First-principles data

compound, space group, case, functional, remark, surface energy γ [J/m^2], expt.
ordered RbBr₀.₅Cl₂.₅, R3̄m, (202̄5) face, r2SCAN+rVV10, -, 0.25, -
In₃AlTi₂Se₁₀, Cm, (100) face, r2SCAN+rVV10, -, 0.35, -
TaSe₅, Cmcm, (010) face, r2SCAN+rVV10, -, 0.15, -
Cd₂Sn₂SbP₃, C2, (111̄) face, r2SCAN+rVV10, -, 0.72, -
K₂Hg₂CdS₄, Pbcn, (001) face, r2SCAN+rVV10, -, 0.42, -
Co₇Ge, Fm3̄m, (211) face, r²SCAN, -, 2.25, -
CsVN₂, Fd3̄m, (331) face, r²SCAN, -, 1.31, -
pyrochlore Tl₂Ru₂O₇, -, (211) face, r²SCAN, -, 1.09, -
Na₄MgGa₁₀Ge(N₃)₄N₁₂, Cmc2₁, (010) face, r²SCAN, -, 0.20, -
TaNbGeSi₃, P4mm, (001) face, r²SCAN, -, 1.44, -
rhombohedral Sb, -, (0001) face, r2SCAN+rVV10, -, 0.30, -
LaC₂, Immm, (121) face, r2SCAN+rVV10, -, 1.11, -
Mn₂B₂H, I4₁/amd, (001) face, r²SCAN, -, 1.41, -
omega-Zr, P6/mmm, (101̄1) face, r2SCAN+D4, -, 1.89, "Zr (α (hcp), P63/mmc): mean surface energy 1.9 J/m²"
Sr2Bi2ZnTi3O12, Cmm2, (131) surface, r²SCAN, -, 1.03, -
CuP₂Se, C2/m, (001) face, r²SCAN, -, 0.08, -
BaNiO₃, Pn3̄, "(210) face, NSP calculation", r²SCAN, may be polar, 0.69, -
NiZnGa₄, P4/mmm, "(100) face, NSP calculation", PBEsol, -, 0.92, -
In₇B₆Se₆, R3̄, (31̄2̄1) face, r²SCAN, perhaps lowered by a distortion, 0.11, -
Li₃PS₄, I4̄2m, (001) face, r²SCAN, -, 0.38, -
TiW3N4, Pm-3m, (221) surface, r²SCAN, perhaps lowered by a distortion, 0.42, -
ZnAl2SnN4, I-42m, (102) surface, r²SCAN, -, 2.11, -
LiNbB₄, P6/mmm, (0001) face, r²SCAN, -, 0.78, -
Ca₂Ti₃N₅, R3̄m, (101̄7) face, r²SCAN, -, 1.19, -
K2F, P-3m1, (01-13) surface, r²SCAN, -, 0.18, -
MgHf₉Ga₂Sb₄, I4̄2m, (111) face, r2SCAN+rVV10, -, 1.79, -
KGdS₂, R3̄m, (101̄4) face, r²SCAN, -, 0.44, -
Co₂NiPt, P4₂/mmc, (112) face, r²SCAN, -, 2.01, -
NH₄ZnF₃, P4̄m2, "(110) face, alternate slab termination", r2SCAN+rVV10, may be polar, 2.17, -
Ti₃AlN, Cmcm, (023) face, r²SCAN, -, 2.25, -
Si₄C₃, I2₁3, (321) face, r²SCAN, may be polar, 2.17, -
Mg₅Hg₂Ga, I4/mcm, (321) face, r²SCAN, -, 0.71, -